Simulation summary

optB88-vdW//rev-vdW-DF2 predicts that cyclo[CH2CH2CH2CH2CH2CH2] adsorbed on Co(0001) (remark: the same calculation in rev-vdW-DF2 missed its lab check) has an adsorption energy E_ads (negative = bound) of -0.69 eV and a formation energy relative to CH4(g) and H2(g) of 3.13 eV. HSE06 predicts that Zn at the Nb position in rhombohedral LN (space group R3c) (Δμ_i = 0 for all elements, relative to the elemental phases) (remark: a hybrid suits this metal reservoir poorly; not checked against measurements) has a defect formation enthalpy with the Fermi energy at midgap of 7.60 eV, a preferred defect charge q with the electron chemical potential at mid-gap of -3 e, an E_f(q = +3, E_F = E_VBM) of 6.04 eV, an E_f(q = +2, E_F = E_VBM) of 6.33 eV, an E_f(q = +1, E_F = E_VBM) of 7.95 eV and an E_f(q = -3, E_F = E_VBM) of 15.44 eV. RPBE gives C at the Σ7(321)[-111] symmetric tilt GB in fcc Ir (solute coverage 1.21 atoms/nm²) (remark: the same calculation in r2SCAN missed its lab check) a min. E_seg, E(most stable segregation site) − E(most stable site in bulk Ir) of -1.28 eV. ωB97M-V/SMD//B3LYP-D4 predicts that Al–N bond cleavage in Al(OH)2(H2O)-NHAl(OH)2(H2O) (a cluster model of AlN) by F⁻ in aqueous solution (3 additional explicit waters, etchant concentration 1 mol/L, via initial coordination of the entering group to the metal) (remark: this method missed its lab check; the change with temperature is unreliable; the metal has fewer neighbors than in many solids, so may react far more easily than its film; the metal may hold too few waters; ωB97M-V's barriers on metals are below measured ones; forms with a further bridge, which can be much lower, were left out) has a Δ‡G at 80 °C (greatest increase from the reactants or any preceding local minimum) of 52.1 kJ mol⁻¹ and a log10 of the Eyring rate constant per bond (s⁻¹) at 80 °C and 1 M etchant of 5.2. HSE06 gives the H–P complex (H_i–P_Si) in beta-silicon nitride (space group P63/m) (charge -1, spin 1/2, about C1 symmetry, nucleus: N with 2 Si at 1.74 Å and 1 P at 1.76 Å, 1.76 Å from the atom with the most spin) (remark: this charge is never the stable one) a ¹⁴N HFC principal value A_ii (lowest in magnitude) of -1.44 MHz, a principal component of A(¹⁴N) with the second-largest magnitude of -1.90 MHz, a principal ¹⁴N hyperfine coupling constant of largest magnitude of 6.25 MHz and a core spin-polarisation contribution to the ¹⁴N Fermi contact term of -2.22 MHz. RPBE gives Zr migration by the vacancy mechanism in Mo (space group Im-3m) (path: the lowest for long-range travel, on Mo's site, paired with a vacancy of Mo) an E_m of 1.33 eV. ωB97M-V//ωB97X-D3(BJ) gives the gas-phase dissociative electron attachment e⁻ + Rh(Me-amd)(C2H4)2 → Rh(Me-amd)(C2H4)⁻ + C2H4 (Me-amd: N,N'-dimethylacetamidinato) (remark: not checked against measurements) a thermodynamic threshold energy at 0 K of 0.71 eV. RPBE//rev-vdW-DF2 predicts that HCOOH adsorbed on CO-precovered Ru(0001) with 5.9 CO per nm² (cell cross-section 1.02 nm^2) (remark: the same calculation in rev-vdW-DF2 missed its lab check on clean surfaces) has an adsorption energy E_ads (negative = bound) of 0.37 eV and an adsorption energy difference from the bare surface (positive if weaker) of 0.55 eV. r2SCAN with HSE06 band edges predicts that Er on C's site in 3C-SiC (space group F-43m) (remark: a lower state may be missing; a charge may not be stable; this method missed its lab check; 4f levels left out) has a (2+/+) level relative to the valence band maximum of 1.77 eV, a (2+/+) level's depth below the conduction band minimum of 0.45 eV, a (+/0) level relative to the valence band maximum of 1.89 eV and a (+/0) level's depth below the conduction band minimum of 0.34 eV. In experiments on SiC (6H, P63mc), the defect level above the valence band is 0.78 eV (for Er, donor, DLTS). r2SCAN-D4//rev-vdW-DF2 gives solid Zr(C13H14Si)(NMe2)2 (C13H14Si has SMILES c1c[cH-]c([Si]2(c3cc[cH-]c3)CCC2)c1) (molecular solid crystallizing in P-1, primitive cell containing 2 formula units) (remark: the same calculation in rev-vdW-DF2 missed its lab check on differences between like compounds) an electronic sublimation energy (no vibrational corrections) of 109.0 kJ mol⁻¹, a Δ_subH at 298 K (approximated by static Δ_subE − 2RT) of 104.1 kJ mol⁻¹ and a change in D4 dispersion energy on sublimation (static, gas minus crystal) of 76.8 kJ mol⁻¹. PBEsol ΔSCF on r2SCAN+rVV10 geometries gives an N atom (in C10H24N3W; bonded to 2 C and W) of the adsorbed product of the step O-H* + W(NtBu)2(NMe2)2 → O-W(NtBu)2(NMe2)* + HNMe2 on α-cristobalite SiO2(101) with 4.9 single silanols per nm² (coverage 0.61 per nm²) (remark: its lab check passed, but had no case like this; the product may have lower forms) a N 1s core-level binding energy (CLBE, from the surface's pre-adsorption vacuum level, aligned to one measured peak) of 404.24 eV. r2SCAN+rVV10//rev-vdW-DF2 predicts that the reaction 3 Rh(C2H4)2Cp(g) + 8 SiH3Cl(g) → Rh3Si4(s) + 3 CpH(g) + 4 SiCl2(g) + 6 C2H4(g) + 21/2 H2(g) (remark: this method missed its lab check, putting depositions too far uphill) has a ΔE_elec of reaction of 2.21 eV, a free energy change of the reaction at 200 °C, 1 bar of each gas of -6.32 eV, a free energy change of the reaction at 300 °C, 1 bar of each gas of -7.95 eV and a free energy change of the reaction at 400 °C, 1 bar of each gas of -9.58 eV. r2SCAN + dilute-defect thermodynamics predicts that interstitial Al in CuAl (space group C2/m) (displacing one copper atom from its site, cell setting with β = 125°) (remark: not checked against measurements) has an E_f,eff (low T, stoichiometric composition) of 0.88 eV. r2SCAN-D4//ωB97X-D3(BJ) gives gaseous Ir(CO)2 (name: dicarbonyliridium) (remark: not checked against measurements; includes a large, rough spin-orbit shift) an EA_vert of 1.35 eV. RPBE on rescaled rev-vdW-DF2 geometries gives Br_Si in TiSi2(111) (C54 phase, Si termination, depth 0.6 Å) (shortest axis a, longest axis c, bromine relaxes out of the lattice site) (remark: the same calculation in rev-vdW-DF2 missed its lab check on pure metals; the clean surface is partly reconstructed) a substitutional formation energy E_f (μ_Br from gaseous HBr minus 1/2 H2, μ_Si from bulk solid Si) of -0.32 eV and a segregation energy ΔE_seg referenced to a like site 4.4 Å beneath the surface (negative values favour this site) of -3.15 eV. transition-state theory on ωB97M-V//r2SCAN+rVV10 with a CCSD(T) cluster correction predicts that the reaction Si2H6(g) + H* → Si2H5* + H2(g) (exchange with a surface group; the molecule's Si atom gives one of its own H atoms to the leaving group, and takes the surface's) at a surface Si atom that is rebonded to a step on hydrogen-terminated Si(001)-2×1 surface with SB steps in the rebonded configuration (periodic surface cell, 4.73 nm²) (remark: not checked against measurements) has a base-10 logarithm of the per-site rate (s⁻¹, per free site) of barrier crossing from the gas at 1 Torr and 400 °C of -10.5, a base-10 logarithm of the per-site rate (s⁻¹, per free site) of barrier crossing from the gas at 1 Torr and 600 °C of -7.1, a base-10 logarithm of the per-site rate (s⁻¹, per free site) of barrier crossing from the gas at 1 Torr and 800 °C of -5.0, a base-10 logarithm of the per-site rate (s⁻¹, per free site) of barrier crossing from the gas at 1 Torr and 1000 °C of -3.5, a log k (base 10, s⁻¹) referenced to the adsorbed state, T = 400 °C of -3.5 and a log k (base 10, s⁻¹) referenced to the adsorbed state, T = 600 °C of 0.5. BEEF-vdW on rescaled rev-vdW-DF2 geometries gives the W(110) slab with a single Sn-for-W substitution at 4.4 Å depth (remark: the same calculation in rev-vdW-DF2 missed its lab check on pure metals) a substitution energy referenced to solid α-Sn and solid W of 1.88 eV. ωB97M-V//ωB97X-D3(BJ) gives the LuF2 + F⁺ + 2e⁻ channel in the electron ionization of gas-phase LuF3 (remark: not checked against measurements) a thermodynamic threshold energy at 0 K of 23.92 eV. r2SCAN+rVV10//rev-vdW-DF2 gives Ta(CH3CH(CH2)CH3)I4 adsorbed on Al-terminated Al3Ta(110) (remark: the same calculation in rev-vdW-DF2 missed its lab check; some starts fell apart, so it may be short-lived) a formation energy (reference phases: Ta(s), CH4(g), HI(g), H2(g)) of -2.33 eV. B2GP-PLYP-D3(BJ)//ωB97X-D3(BJ) predicts that the gas-phase dissociation SiCl2(OEt) → SiCl2 + OEt (remark: not checked against measurements; a structure keeps a stray imaginary mode) has a BDE(0 K) of 3.11 eV. optB88-vdW on rev-vdW-DF2 geometries gives an ordered monolayer of the phosphonic acid C18H39O3P (R-PO(OH)2 → RPO3H* + H*, R = octadecyl, H* on a surface anion) on (-111) face of bare monoclinic HfO2 (areal density 4.58 nm⁻², 2-molecule supercell) (remark: this kind of calculation missed its lab check; such changes were mostly too negative; a proton has passed between the heads, so the equation gives their average form) a vacuum level shift ΔE_vac on coating, excluding band bending of -1.29 eV. ωB97X-D3(BJ) gives gaseous Ni(CO)3(NMe3)⁺ (doublet, cation of: tricarbonyl(trimethylamine)nickel) a Ni–C distance (center to ligand) of 1.959 Å, a Ni–N interatomic distance of 2.053 Å, a smallest angle subtended at nickel by two bonded carbon atoms of 101 deg, a maximum bond angle θ(C-Ni-C) of 119 deg, a minimum bond angle θ(C–Ni–N) of 100 deg and a largest angle subtended at Ni by C and N of 139 deg. r2SCAN+rVV10 gives an isolated slab with 6 metal-atom layers built from bulk ferroelectric Pca21 ZrO2 in the (010) orientation (c-axis polarization, 1 NH3 added to each side of the slab, in-plane cell area 27 Å²) (remark: not checked against measurements) a cation interlayer distance d_1,2, counted from the surface and averaged over the two sides of the slab of 2.284 Å, a cation interlayer distance d_2,3, counted from the surface and averaged over the two sides of the slab of 2.712 Å and a cation interlayer distance d_3,4, counted from the surface and averaged over the two sides of the slab of 2.339 Å. r2SCAN gives the vacancy–B complex (v_Ga–B_Ga) in hexagonal gallium(III) nitride (in the energetically most favorable arrangement on its migration route) (remark: a rival form or path lies close; not checked against measurements) a minimum eigenvalue of the elastic dipole tensor P(q = -3), electron chemical potential at the VBM (positive for a defect that expands the host) of -15.9 eV, an intermediate principal component of the defect elastic dipole in charge state -3, Fermi energy at the valence-band maximum, positive for a defect that expands the host of -8.9 eV and a largest eigenvalue of the defect force-dipole tensor at charge -3, with the Fermi level at the valence band edge (positive when the defect expands the lattice) of -7.4 eV.